DFT results

C4H4BrCsN2O3 (P2_1/c) was studied in r²SCAN+rVV10, where its vibrational free energy (50 K) equals 168 meV/atom, its vibrational free energy (100 K) equals 165 meV/atom, its vibrational free energy (200 K) equals 155 meV/atom, its vibrational free energy (298 K) equals 139 meV/atom, its vibrational free energy (600 K) equals 69 meV/atom and its vibrational free energy (1000 K) equals -65 meV/atom.
Ir3Ge7 (Im-3m) was studied in r2SCAN, where its vibrational free energy (50 K) equals 31 meV/atom, its vibrational free energy (100 K) equals 28 meV/atom, its vibrational free energy (200 K) equals 10 meV/atom, its vibrational free energy (298 K) equals -18 meV/atom, its vibrational free energy (600 K) equals -149 meV/atom and its vibrational free energy (1000 K) equals -382 meV/atom.
zinc-blende AlSb was studied in r²SCAN+rVV10, where its vibrational free energy (50 K) equals 36 meV/atom, its vibrational free energy (100 K) equals 32 meV/atom, its vibrational free energy (200 K) equals 14 meV/atom, its vibrational free energy (298 K) equals -15 meV/atom, its vibrational free energy (600 K) equals -144 meV/atom and its vibrational free energy (1000 K) equals -375 meV/atom.
Within r2SCAN, K3(B12H12)Br (R-3m) is found to have a vibrational free energy (50 K) of 170 meV/atom, a vibrational free energy (100 K) of 168 meV/atom, a vibrational free energy (200 K) of 160 meV/atom, a vibrational free energy (298 K) of 149 meV/atom, a vibrational free energy (600 K) of 94 meV/atom and a vibrational free energy (1000 K) of -20 meV/atom.